Formula & Case & Method & Remark & Maximum displacement of oxygen atoms from their ideal sites [Å] \\
\hline
perovskite cell of 8 SrZrO₃ units with 2 of its zirconium atoms replaced by tin & SQS, no configurational averaging, zero stress, space group: P21/m & r2SCAN+rVV10 & not checked against measurements & 0.48 \\